First-principles data

tetragonal Rh2AuSi [P4/mmm, tetragonal] by DFT-r2SCAN (remark: metallic, and in good metals electrons carry most of the heat) → bulk/shear modulus ratio 3.04, longitudinal speed of sound 4.87 km/s, shear sound velocity 2.33 km/s, average elastic wave velocity v_m 2.62 km/s, characteristic Debye temperature Θ 323 K, minimum phonon thermal conductivity 0.91 W/(m K)
orthorhombic NiCrTiS4 [Imma, orthorhombic] by DFT-r2SCAN (remark: metallic, and in good metals electrons carry most of the heat) → bulk/shear modulus ratio 1.98, longitudinal speed of sound 6.08 km/s, shear sound velocity 3.34 km/s, average elastic wave velocity v_m 3.72 km/s, characteristic Debye temperature Θ 430 K, minimum phonon thermal conductivity 1.1 W/(m K)
cubic CoRhAl2 [Fm-3m, cubic] by DFT-r2SCAN (remark: metallic, and in good metals electrons carry most of the heat) → bulk/shear modulus ratio 1.83, longitudinal speed of sound 6.70 km/s, shear sound velocity 3.77 km/s, average elastic wave velocity v_m 4.19 km/s, characteristic Debye temperature Θ 538 K, minimum phonon thermal conductivity 1.5 W/(m K)
orthorhombic Sc3Te [Cmcm, orthorhombic] by DFT-r2SCAN (remark: metallic, and in good metals electrons carry most of the heat) → bulk/shear modulus ratio 1.71, longitudinal speed of sound 5.19 km/s, shear sound velocity 2.97 km/s, average elastic wave velocity v_m 3.30 km/s, characteristic Debye temperature Θ 342 K, minimum phonon thermal conductivity 0.75 W/(m K)
orthorhombic Y3Sc4Rh4 [Immm, orthorhombic] by DFT-r2SCAN (remark: metallic, and in good metals electrons carry most of the heat) → bulk/shear modulus ratio 3.88, longitudinal speed of sound 4.56 km/s, shear sound velocity 2.00 km/s, average elastic wave velocity v_m 2.26 km/s, characteristic Debye temperature Θ 242 K, minimum phonon thermal conductivity 0.62 W/(m K)
Ca2Au2SbP [P3m1] by DFT-r2SCAN (remark: metallic, and in good metals electrons carry most of the heat) → bulk/shear modulus ratio 2.08, longitudinal speed of sound 3.72 km/s, shear sound velocity 2.01 km/s, average elastic wave velocity v_m 2.24 km/s, characteristic Debye temperature Θ 234 K, minimum phonon thermal conductivity 0.53 W/(m K)
orthorhombic InCrO4 [Cmcm, orthorhombic] by r2SCAN+U → bulk/shear modulus ratio 2.02, longitudinal speed of sound 5.31 km/s, shear sound velocity 2.90 km/s, average elastic wave velocity v_m 3.23 km/s, characteristic Debye temperature Θ 408 K, minimum phonon thermal conductivity 1.1 W/(m K)
tetragonal MgIn2Ga [P4/mmm, tetragonal] by DFT-r2SCAN (remark: metallic, and in good metals electrons carry most of the heat) → bulk/shear modulus ratio 3.89, longitudinal speed of sound 3.29 km/s, shear sound velocity 1.44 km/s, average elastic wave velocity v_m 1.63 km/s, characteristic Debye temperature Θ 172 K, minimum phonon thermal conductivity 0.43 W/(m K)
tetragonal Ti2NbAs2 [P4/mbm, tetragonal] by DFT-r2SCAN (remark: metallic, and in good metals electrons carry most of the heat) → bulk/shear modulus ratio 2.33, longitudinal speed of sound 5.90 km/s, shear sound velocity 3.08 km/s, average elastic wave velocity v_m 3.45 km/s, characteristic Debye temperature Θ 405 K, minimum phonon thermal conductivity 1.0 W/(m K)
orthorhombic La3Cu4Ge4 [Immm, orthorhombic] by DFT-r2SCAN (remark: metallic, and in good metals electrons carry most of the heat) → bulk/shear modulus ratio 1.70, longitudinal speed of sound 4.75 km/s, shear sound velocity 2.73 km/s, average elastic wave velocity v_m 3.03 km/s, characteristic Debye temperature Θ 331 K, minimum phonon thermal conductivity 0.77 W/(m K)
tetragonal CaPd4SnP2 [P4/mmm, tetragonal] by DFT-r2SCAN (remark: metallic, and in good metals electrons carry most of the heat) → bulk/shear modulus ratio 4.33, longitudinal speed of sound 4.61 km/s, shear sound velocity 1.94 km/s, average elastic wave velocity v_m 2.19 km/s, characteristic Debye temperature Θ 250 K, minimum phonon thermal conductivity 0.70 W/(m K)
rhombohedral Ni2FeAsO6 [R3, rhombohedral] by r2SCAN+U → bulk/shear modulus ratio 2.10, longitudinal speed of sound 7.59 km/s, shear sound velocity 4.10 km/s, average elastic wave velocity v_m 4.57 km/s, characteristic Debye temperature Θ 638 K, minimum phonon thermal conductivity 1.9 W/(m K)